r²SCAN+U predicts that Li2Cr(AsO4)(CO3) in P21/m has a ΔE to next VB (same spin) of 0.01 eV.
r²SCAN+U predicts that Li₃Cr₃SiO₈ in R-3m has a ΔE to next VB (same spin) of 0.02 eV.
DFT (r2SCAN) gives CuZnF4 in C2/c a ΔE to next VB (same spin) of 0.00 eV.
DFT (r2SCAN) gives NiRuS4 in P21/c a ΔE to next VB (same spin) of 0.23 eV.
DFT (r2SCAN) predicts that Na₃Mg₂RuO₆ in C2/m has a ΔE to next VB (same spin) of 0.13 eV.
r²SCAN+U gives BaMoSbO6 in P312 a ΔE to next VB (same spin) of 1.65 eV.
DFT (r2SCAN) gives Rb3KOs2O8 in P-3m1 a ΔE to next VB (same spin) of 0.00 eV.
r²SCAN+U predicts that SrMg₃₀TiO₃₂ in P4/mmm has a ΔE to next VB (same spin) of 0.00 eV.
r²SCAN+U+rVV10 gives NaCdCrCl₆ in P-31c a ΔE to next VB (same spin) of 0.00 eV.
r²SCAN+U gives La₄MgMo₂O₁₂ in P-1 a ΔE to next VB (same spin) of 0.19 eV.
r²SCAN+U gives BiMn₂O₂(PO₄) in Pnma a ΔE to next VB (same spin) of 0.05 eV.
DFT (r2SCAN) predicts that BiMnS2Br in C2/m has a ΔE to next VB (same spin) of 0.14 eV.
r²SCAN+U gives K₂MgNiF₆ in P4/mmm a ΔE to next VB (same spin) of 0.00 eV.
DFT (r2SCAN) gives HfFeRhAl in F-43m a ΔE to next VB (same spin) of 0.00 eV.
DFT (r2SCAN) gives KPu(SO4)2 in P-1 a ΔE to next VB (same spin) of 0.00 eV and a magnitude of the VBM offset between spin channels of 2.62 eV.
r²SCAN+U predicts that CaNi(SO₄)₂ in C2/m has a ΔE to next VB (same spin) of 0.06 eV.
r²SCAN+rVV10 predicts that K₂Ag₂NpTe₄ in C2/m has a ΔE to next VB (same spin) of 0.41 eV.
r²SCAN+U gives La₃CuCo₂O₉ in P-3c1 a ΔE to next VB (same spin) of 0.01 eV.
DFT (r2SCAN) gives Li₆CuCl₈ in I4/mmm a ΔE to next VB (same spin) of 0.38 eV.
r²SCAN+U predicts that Ba₂Cu₂VF₁₂ in P-1 has a ΔE to next VB (same spin) of 0.01 eV.
DFT (r2SCAN) predicts that LiAcMn₂H₈ in R-3 has a ΔE to next VB (same spin) of 0.01 eV.
DFT (r2SCAN) gives AgCuZnF6 in P-31c a ΔE to next VB (same spin) of 0.00 eV.
r²SCAN+U gives Sr3Mn2VO9 in P2/c a ΔE to next VB (same spin) of 0.19 eV.
r²SCAN+U gives CaMnF₄ in I4/mcm a ΔE to next VB (same spin) of 0.74 eV.
DFT (r2SCAN) gives manganese thiochromite (MnCr₂S₄) in C2/m a ΔE to next VB (same spin) of 0.27 eV.
r²SCAN+U gives CsBaCrF₆ in Imma a ΔE to next VB (same spin) of 0.00 eV and a magnitude of the VBM offset between spin channels of 1.54 eV.
r²SCAN+U predicts that olivine MgFeSiO₄ has a ΔE to next VB (same spin) of 0.00 eV.
r²SCAN+U predicts that NiPdO₃ in R-3 has a ΔE to next VB (same spin) of 0.01 eV.
DFT (r2SCAN) gives Nb₃O₅ in Cc a ΔE to next VB (same spin) of 0.00 eV.
r²SCAN+U predicts that Sr2FeSbO6 in P21/c has a ΔE to next VB (same spin) of 0.17 eV.
r²SCAN+U predicts that NiP₂TeO₉ in Pnma has a ΔE to next VB (same spin) of 0.00 eV.
r²SCAN+rVV10 gives PbIn₂PaBr₈ in P2/m a ΔE to next VB (same spin) of 0.73 eV and a magnitude of the VBM offset between spin channels of 0.70 eV.